Relaxed structures from a DFT study of interstitial B at the 90° Shockley partial in Ge (Fd-3m)

They can include metastable forms and reference structures, such as a clean host or a free molecule. Learned potentials proposed many of the starting structures, and made any amorphous part.

The defect in the dipole's cell (BGe576, charge +2, net moment 1 μB), relaxed in r2SCAN:
577
Lattice="19.6782 -19.7375 0.0104 21.9969 19.7375 -0.0297 0 0 16.0607" pbc="T T T"
Ge 20.495 -16.853 0.018
Ge 22.78 -16.013 0.016
Ge 15.706 -13.595 0.012
Ge 22.69 -13.549 0.009
Ge 18.028 -12.755 0.013
Ge 24.973 -12.679 0.003
Ge 11 -10.315 0.021
Ge 18.009 -10.284 0.009
Ge 24.958 -10.228 -0.003
Ge 20.333 -9.458 0.003
Ge 20.375 -6.992 0.004
Ge 15.73 -6.171 0.001
Ge 22.701 -6.163 -0.004
Ge 8.621 -6.145 0.012
Ge 36.386 -3.859 0.005
Ge 8.538 -3.667 0.002
Ge 15.838 -3.698 0.003
Ge 22.818 -3.7 0
Ge 3.845 -2.874 0.024
Ge 18.211 -2.888 -0.001
Ge 18.524 -0.433 0.008
Ge 25.415 -0.413 -0.007
Ge 1.142 0.416 0.039
Ge 20.857 0.411 -0.01
Ge 35.473 2.759 -0.007
Ge 7.668 2.923 -0.003
Ge 21.147 2.866 0.001
Ge 28.126 2.855 0.004
Ge 14.353 3.016 0.015
Ge 30.537 3.592 0.031
Ge 23.488 3.703 0.001
Ge 37.782 3.673 -0.011
Ge 16.656 3.757 0
Ge 30.619 6.089 0.021
Ge 16.722 6.194 -0.001
Ge 23.608 6.167 0
Ge 32.972 6.91 0
Ge 19.028 6.994 -0.005
Ge 25.946 6.982 0.005
Ge 19.059 9.443 -0.004
Ge 25.986 9.452 0
Ge 14.463 10.258 0.008
Ge 21.36 10.273 -0.008
Ge 28.318 10.265 0.007
Ge 14.445 12.695 0.022
Ge 21.331 12.733 -0.009
Ge 28.298 12.743 -0.004
Ge 16.754 13.458 -0.002
Ge 23.635 13.563 -0.009
Ge 23.539 16.025 -0.009
Ge 18.934 16.82 -0.008
Ge 3.503 -0.409 0.089
Ge 7.951 0.452 0.077
Ge 13.923 0.638 0.276
Ge 32.819 -0.378 1.183
Ge 11.602 0.648 1.309
Ge 11.036 3.002 1.842
Ge 12.203 -6.091 1.945
Ge 12.241 -3.584 1.878
Ge 8.717 7.085 1.932
Ge 17.026 -16.86 2.02
Ge 19.325 -16.019 2.024
Ge 19.221 -13.558 2.017
Ge 26.123 -13.512 1.996
Ge 14.496 -12.808 2.022
Ge 21.527 -12.732 2.013
Ge 14.496 -10.309 2.012
Ge 21.5 -10.27 2.008
Ge 28.385 -10.224 1.971
Ge 16.835 -9.472 2.019
Ge 30.702 -9.465 1.984
Ge 9.838 -9.441 2.028
Ge 23.805 -9.434 2.005
Ge 16.876 -6.991 2.021
Ge 23.843 -6.979 2.002
Ge 30.702 -7.037 1.98
Ge 9.849 -6.93 2.015
Ge 19.22 -6.176 2.013
Ge 26.156 -6.16 1.987
Ge 32.965 -6.157 2.016
Ge 5.046 -3.682 2.038
Ge 19.334 -3.707 2.02
Ge 26.267 -3.706 1.985
Ge 32.958 -3.682 2.008
Ge 35.289 -3.039 2.023
Ge 21.682 -2.878 2.006
Ge 28.589 -2.912 1.998
Ge 7.368 -2.824 2.047
Ge 14.684 -2.824 1.988
Ge 35.09 -0.607 1.982
Ge 28.775 -0.454 1.975
Ge 21.931 -0.418 2.017
Ge 17.489 0.412 2.038
Ge 24.276 0.423 1.991
Ge 39.391 0.417 1.995
Ge 4.26 2.896 2.018
Ge 17.714 2.871 2.011
Ge 24.624 2.874 2.014
Ge 34.175 3.503 2.009
Ge 20.033 3.695 2.009
Ge 27.003 3.682 2.027
Ge 6.507 3.778 1.981
Ge 13.267 3.896 1.994
Ge 34.152 6.034 2
Ge 20.148 6.154 2.005
Ge 27.108 6.155 2.016
Ge 13.295 6.303 2.003
Ge 29.472 6.936 2.039
Ge 15.608 7.027 2.004
Ge 22.464 6.99 2.005
Ge 29.504 9.437 2.016
Ge 15.617 9.456 2.005
Ge 22.508 9.455 2.004
Ge 17.92 10.251 2.008
Ge 24.826 10.284 2.004
Ge 17.895 12.689 2.013
Ge 24.808 12.752 2.003
Ge 20.175 13.545 2.001
Ge 27.127 13.585 2.003
Ge 20.083 16.001 2
Ge 22.358 16.847 1.998
Ge 22.035 19.313 2.007
Ge 15.175 -0.39 2.086
Ge 4.675 0.441 2.096
Ge 31.694 2.782 2.087
Ge 7.087 -0.352 2.203
Ge 31.025 0.386 2.542
Ge 11.74 -0.358 3.611
Ge 11.139 -2.768 3.913
Ge 9.883 3.861 3.862
Ge 9.868 6.287 3.917
Ge 20.498 -16.847 4.037
Ge 22.783 -16.009 4.035
Ge 15.731 -13.572 4.027
Ge 22.681 -13.553 4.023
Ge 18.049 -12.744 4.026
Ge 24.972 -12.723 4.014
Ge 11.007 -10.307 4.029
Ge 18.022 -10.277 4.022
Ge 24.938 -10.275 4.01
Ge 20.343 -9.457 4.017
Ge 27.234 -9.456 3.988
Ge 13.336 -9.435 4.012
Ge 20.383 -6.993 4.015
Ge 27.242 -7.026 3.997
Ge 13.355 -6.931 3.988
Ge 29.554 -6.29 3.99
Ge 22.704 -6.163 4.009
Ge 8.692 -6.055 4.034
Ge 15.717 -6.138 4.027
Ge 29.588 -3.883 4
Ge 36.382 -3.8 4.05
Ge 15.794 -3.656 4.036
Ge 22.82 -3.703 4.006
Ge 8.68 -3.532 4.028
Ge 3.82 -2.879 4.036
Ge 18.187 -2.872 4.03
Ge 25.145 -2.879 3.993
Ge 3.479 -0.414 4.046
Ge 25.354 -0.419 4
Ge 38.318 -0.43 4.007
Ge 1.151 0.426 4.031
Ge 27.675 0.379 3.977
Ge 35.985 0.406 3.996
Ge 28.155 2.82 4.04
Ge 35.51 2.845 4.008
Ge 14.287 2.905 3.98
Ge 21.149 2.868 4.021
Ge 7.614 3.025 4.017
Ge 16.601 3.698 4.012
Ge 23.488 3.707 4.016
Ge 37.826 3.701 4
Ge 16.7 6.152 4.007
Ge 23.614 6.175 4.014
Ge 32.996 6.921 4.015
Ge 19.011 6.965 4.011
Ge 25.951 7.001 4.013
Ge 12.159 7.08 4.004
Ge 19.052 9.416 4.01
Ge 12.156 9.502 4.002
Ge 26.002 9.478 4.011
Ge 14.463 10.279 3.994
Ge 21.35 10.263 4.01
Ge 28.34 10.309 4.011
Ge 14.446 12.718 3.991
Ge 21.326 12.725 4.008
Ge 28.345 12.803 4.007
Ge 16.746 13.5 4.019
Ge 23.626 13.556 4.008
Ge 23.525 16.018 4.006
Ge 18.942 16.839 4.01
Ge 31.814 -2.966 4.108
Ge 18.484 -0.416 4.096
Ge 14.034 0.442 4.067
Ge 20.843 0.413 4.052
Ge 30.601 3.588 4.137
Ge 30.637 6.094 4.071
Ge 8.043 0.636 4.306
Ge 31.2 -0.651 4.771
Ge 10.356 0.64 5.343
Ge 28.901 -0.636 5.812
Ge 10.916 2.985 5.87
Ge 19.32 -16.025 6.049
Ge 19.217 -13.562 6.041
Ge 26.114 -13.504 6.038
Ge 14.553 -12.741 6.035
Ge 21.522 -12.741 6.035
Ge 14.528 -10.263 6.019
Ge 21.489 -10.28 6.03
Ge 28.384 -10.251 5.993
Ge 23.793 -9.456 6.018
Ge 30.687 -9.457 6.02
Ge 9.841 -9.444 6.039
Ge 16.86 -9.449 6.029
Ge 16.895 -6.979 6.025
Ge 23.819 -7.005 6.02
Ge 30.689 -7.035 6.019
Ge 9.851 -6.939 6.037
Ge 32.995 -6.273 6.028
Ge 19.237 -6.17 6.023
Ge 26.125 -6.201 6.007
Ge 12.199 -6.096 6.013
Ge 32.976 -3.854 6.048
Ge 26.189 -3.763 6.012
Ge 5.029 -3.699 6.034
Ge 19.355 -3.706 6.024
Ge 12.229 -3.593 5.988
Ge 28.49 -3.023 5.99
Ge 21.703 -2.876 6.018
Ge 35.2 -2.937 6.012
Ge 7.332 -2.816 6.026
Ge 34.972 -0.461 5.991
Ge 21.984 -0.42 6.039
Ge 24.313 0.426 6.023
Ge 39.416 0.421 6.021
Ge 4.255 2.905 6.037
Ge 17.695 2.864 6.027
Ge 24.626 2.881 6.023
Ge 13.226 3.745 5.995
Ge 20.024 3.686 6.023
Ge 26.995 3.696 6.019
Ge 34.32 3.678 6.04
Ge 6.511 3.795 6.047
Ge 20.143 6.148 6.021
Ge 13.262 6.193 5.999
Ge 27.104 6.168 6.021
Ge 34.23 6.15 6.022
Ge 15.571 6.988 6.003
Ge 22.461 6.984 6.019
Ge 29.455 6.983 6.037
Ge 8.727 7.051 5.953
Ge 15.597 9.431 5.997
Ge 22.506 9.449 6.017
Ge 29.497 9.467 6.022
Ge 17.907 10.23 6.011
Ge 24.824 10.277 6.017
Ge 17.892 12.672 6.011
Ge 24.801 12.745 6.015
Ge 20.17 13.546 6.013
Ge 27.119 13.572 6.013
Ge 20.09 16.007 6.016
Ge 22.368 16.85 6.019
Ge 22.078 19.322 6.027
Ge 17.018 -16.859 6.053
Ge 14.64 -2.821 6.07
Ge 6.8 -0.379 6.139
Ge 4.492 0.434 6.087
Ge 17.314 0.419 6.107
Ge 31.996 2.816 6.113
Ge 14.891 -0.352 6.209
Ge 32.696 0.411 6.308
Ge 10.228 -0.39 7.622
Ge 10.862 -2.803 7.92
Ge 27.916 0.364 7.893
Ge 9.884 3.844 7.912
Ge 22.682 -13.556 8.046
Ge 24.965 -12.692 8.038
Ge 18.017 -10.273 8.044
Ge 24.943 -10.245 8.031
Ge 13.346 -9.459 8.03
Ge 20.339 -9.453 8.038
Ge 27.247 -9.43 8.002
Ge 13.383 -6.97 8.005
Ge 20.379 -6.986 8.039
Ge 27.274 -6.987 8.014
Ge 15.737 -6.164 8.036
Ge 22.704 -6.162 8.031
Ge 29.585 -6.196 8.027
Ge 8.623 -6.143 8.043
Ge 29.631 -3.753 8.022
Ge 36.356 -3.809 7.99
Ge 8.539 -3.666 8.034
Ge 15.844 -3.693 8.037
Ge 22.819 -3.697 8.036
Ge 18.218 -2.884 8.034
Ge 25.15 -2.87 8.022
Ge 18.533 -0.429 8.048
Ge 25.507 -0.42 7.974
Ge 38.338 -0.441 8.027
Ge 20.871 0.409 8.035
Ge 36.027 0.369 8.021
Ge 28.195 2.833 7.985
Ge 7.666 2.922 8.029
Ge 21.148 2.865 8.032
Ge 14.35 3.016 8.044
Ge 30.603 3.624 8.025
Ge 23.487 3.702 8.028
Ge 37.816 3.696 8.045
Ge 16.651 3.76 8.026
Ge 30.639 6.117 8.019
Ge 16.717 6.198 8.018
Ge 23.607 6.167 8.028
Ge 9.859 6.267 7.963
Ge 32.995 6.937 8.025
Ge 12.159 7.042 8.003
Ge 19.026 6.991 8.024
Ge 25.944 6.986 8.026
Ge 19.058 9.438 8.022
Ge 12.157 9.466 8.005
Ge 25.986 9.455 8.026
Ge 14.472 10.224 8.011
Ge 21.358 10.276 8.022
Ge 28.316 10.276 8.031
Ge 14.461 12.646 8.011
Ge 21.331 12.736 8.022
Ge 28.297 12.751 8.025
Ge 16.741 13.49 8
Ge 23.634 13.566 8.025
Ge 23.542 16.029 8.028
Ge 18.922 16.828 8.011
Ge 20.487 -16.855 8.066
Ge 22.774 -16.018 8.057
Ge 15.724 -13.572 8.053
Ge 18.042 -12.743 8.051
Ge 11.009 -10.296 8.05
Ge 31.947 -3.019 8.087
Ge 3.847 -2.873 8.061
Ge 3.496 -0.409 8.142
Ge 1.129 0.415 8.113
Ge 7.951 0.452 8.11
Ge 35.512 2.812 8.055
Ge 13.92 0.638 8.308
Ge 32.51 -0.663 8.487
Ge 11.6 0.647 9.34
Ge 34.708 -0.675 9.802
Ge 12.241 -3.582 9.909
Ge 11.035 3 9.873
Ge 26.117 -13.52 10.03
Ge 14.497 -10.31 10.047
Ge 21.496 -10.275 10.044
Ge 28.374 -10.242 10.007
Ge 30.685 -9.486 10.025
Ge 23.802 -9.436 10.04
Ge 30.685 -7.065 10.028
Ge 23.844 -6.979 10.038
Ge 9.851 -6.93 10.047
Ge 33 -6.362 10.046
Ge 19.224 -6.174 10.048
Ge 26.156 -6.157 10.024
Ge 12.204 -6.088 9.978
Ge 33.012 -3.967 10.049
Ge 26.263 -3.7 10.03
Ge 35.242 -3.054 10.009
Ge 21.693 -2.874 10.044
Ge 28.582 -2.896 10.039
Ge 14.685 -2.821 10.02
Ge 21.993 -0.418 10.042
Ge 28.823 -0.442 10.011
Ge 24.371 0.412 10.005
Ge 17.712 2.879 10.041
Ge 24.646 2.871 10.023
Ge 34.149 3.515 10.043
Ge 20.034 3.696 10.039
Ge 27.023 3.67 10.006
Ge 6.505 3.772 10.016
Ge 13.265 3.894 10.025
Ge 34.147 6.039 10.031
Ge 27.117 6.149 10.021
Ge 20.146 6.155 10.035
Ge 13.294 6.3 10.033
Ge 15.61 7.017 10.029
Ge 22.464 6.99 10.034
Ge 29.473 6.951 10.04
Ge 8.711 7.071 9.967
Ge 15.621 9.441 10.025
Ge 29.503 9.446 10.033
Ge 22.506 9.455 10.033
Ge 17.916 10.255 10.024
Ge 24.826 10.281 10.033
Ge 17.886 12.697 10.018
Ge 24.807 12.75 10.034
Ge 20.166 13.548 10.027
Ge 27.127 13.582 10.036
Ge 20.072 16.004 10.021
Ge 22.348 16.846 10.03
Ge 17.003 -16.883 10.084
Ge 19.305 -16.033 10.074
Ge 19.21 -13.57 10.059
Ge 14.489 -12.81 10.058
Ge 21.518 -12.738 10.051
Ge 16.834 -9.473 10.054
Ge 9.84 -9.44 10.059
Ge 16.879 -6.99 10.056
Ge 5.047 -3.686 10.072
Ge 19.342 -3.703 10.056
Ge 7.369 -2.826 10.08
Ge 15.176 -0.388 10.117
Ge 4.679 0.438 10.136
Ge 17.489 0.419 10.07
Ge 31.125 0.39 10.108
Ge 39.294 0.384 10.102
Ge 31.683 2.802 10.079
Ge 4.259 2.891 10.054
Ge 21.976 19.305 10.073
Ge 7.091 -0.354 10.237
Ge 11.741 -0.359 11.642
Ge 11.138 -2.769 11.944
Ge 9.884 3.854 11.894
Ge 9.867 6.279 11.95
Ge 24.976 -12.714 12.047
Ge 24.95 -10.26 12.043
Ge 13.328 -9.443 12.044
Ge 27.247 -9.43 12.022
Ge 20.381 -7.002 12.05
Ge 27.274 -6.987 12.031
Ge 13.353 -6.936 12.021
Ge 22.706 -6.161 12.044
Ge 29.584 -6.208 12.031
Ge 29.663 -3.768 12.039
Ge 36.39 -3.821 12.025
Ge 22.831 -3.699 12.046
Ge 31.976 -3.019 12.034
Ge 25.16 -2.862 12.037
Ge 32.192 -0.583 12.019
Ge 25.441 -0.407 12.045
Ge 27.785 0.421 12.042
Ge 14.288 2.906 12.01
Ge 21.159 2.868 12.044
Ge 28.137 2.866 12.047
Ge 7.617 3.02 12.049
Ge 37.721 3.61 12.045
Ge 16.601 3.705 12.045
Ge 23.503 3.701 12.032
Ge 16.698 6.16 12.043
Ge 23.62 6.17 12.037
Ge 32.979 6.908 12.045
Ge 19.009 6.971 12.039
Ge 25.961 6.988 12.031
Ge 12.157 7.068 12.038
Ge 19.045 9.424 12.035
Ge 12.154 9.487 12.037
Ge 26.005 9.467 12.035
Ge 14.478 10.211 12.04
Ge 21.347 10.263 12.039
Ge 28.343 10.298 12.042
Ge 14.471 12.624 12.042
Ge 21.319 12.724 12.036
Ge 28.346 12.794 12.038
Ge 16.742 13.481 12.031
Ge 23.621 13.551 12.038
Ge 23.516 16.011 12.035
Ge 18.934 16.843 12.03
Ge 20.5 -16.853 12.072
Ge 22.783 -16.008 12.069
Ge 15.678 -13.642 12.064
Ge 22.684 -13.55 12.056
Ge 18.007 -12.784 12.063
Ge 11.003 -10.316 12.064
Ge 18.004 -10.307 12.056
Ge 20.33 -9.471 12.051
Ge 8.691 -6.059 12.066
Ge 15.713 -6.141 12.059
Ge 15.794 -3.657 12.067
Ge 8.681 -3.536 12.059
Ge 3.814 -2.886 12.067
Ge 18.187 -2.87 12.06
Ge 38.041 -0.471 12.057
Ge 3.473 -0.421 12.077
Ge 18.497 -0.413 12.118
Ge 35.445 0.205 12.077
Ge 1.142 0.419 12.062
Ge 14.034 0.443 12.096
Ge 20.867 0.411 12.067
Ge 35.369 2.718 12.061
Ge 30.54 3.632 12.104
Ge 30.618 6.114 12.069
Ge 8.052 0.633 12.336
Ge 10.361 0.639 13.376
Ge 10.919 2.983 13.902
Ge 14.493 -10.318 14.048
Ge 28.382 -10.254 14.022
Ge 30.68 -9.462 14.048
Ge 23.804 -9.436 14.048
Ge 30.68 -7.042 14.046
Ge 12.195 -6.099 14.043
Ge 26.159 -6.147 14.038
Ge 33.054 -3.946 14.017
Ge 26.267 -3.694 14.043
Ge 12.227 -3.595 14.018
Ge 21.696 -2.879 14.049
Ge 28.587 -2.886 14.036
Ge 28.92 -0.446 14.032
Ge 24.32 0.426 14.045
Ge 39.34 0.382 13.989
Ge 13.229 3.742 14.027
Ge 20.03 3.689 14.048
Ge 13.265 6.188 14.032
Ge 20.145 6.152 14.048
Ge 8.726 7.05 13.983
Ge 22.466 6.981 14.045
Ge 22.506 9.446 14.045
Ge 17.905 10.231 14.044
Ge 24.827 10.268 14.045
Ge 17.886 12.673 14.039
Ge 24.801 12.736 14.042
Ge 20.165 13.541 14.044
Ge 27.119 13.564 14.043
Ge 20.075 15.999 14.04
Ge 22.355 16.844 14.044
Ge 22.036 19.311 14.032
Ge 16.992 -16.892 14.07
Ge 19.298 -16.039 14.073
Ge 19.208 -13.574 14.068
Ge 26.116 -13.504 14.068
Ge 14.481 -12.818 14.065
Ge 21.517 -12.74 14.063
Ge 21.496 -10.275 14.059
Ge 9.836 -9.453 14.071
Ge 16.832 -9.482 14.058
Ge 16.881 -7.003 14.053
Ge 23.847 -6.978 14.051
Ge 9.848 -6.945 14.069
Ge 32.993 -6.342 14.052
Ge 19.225 -6.183 14.052
Ge 5.028 -3.706 14.063
Ge 19.347 -3.715 14.053
Ge 35.285 -3.066 14.054
Ge 7.331 -2.82 14.054
Ge 14.637 -2.821 14.099
Ge 21.989 -0.422 14.06
Ge 31.323 0.225 14.112
Ge 4.504 0.433 14.106
Ge 17.316 0.421 14.127
Ge 31.702 2.7 14.097
Ge 4.263 2.903 14.063
Ge 17.7 2.867 14.056
Ge 24.622 2.881 14.053
Ge 34.134 3.507 14.073
Ge 26.984 3.702 14.052
Ge 6.515 3.795 14.075
Ge 34.14 6.03 14.058
Ge 27.1 6.169 14.053
Ge 15.574 6.984 14.052
Ge 29.456 6.963 14.073
Ge 15.599 9.425 14.061
Ge 29.495 9.451 14.058
Ge 6.807 -0.382 14.164
Ge 14.892 -0.352 14.235
Ge 34.587 -0.741 14.303
B 32.67 -0.767 15.298
Ge 10.229 -0.391 15.654
Ge 10.861 -2.804 15.949
Ge 32.035 -2.796 15.916
Ge 9.886 3.846 15.942
Ge 27.263 -9.401 16.027
Ge 13.377 -6.98 16.032
Ge 27.305 -6.95 16.039
Ge 29.62 -6.134 16.047
Ge 29.726 -3.67 16.037
Ge 25.149 -2.867 16.048
Ge 38.341 -0.45 16.034
Ge 36.017 0.324 15.992
Ge 27.765 0.41 16.007
Ge 9.861 6.27 15.992
Ge 12.162 7.044 16.032
Ge 12.16 9.467 16.031
Ge 13.335 -9.473 16.056
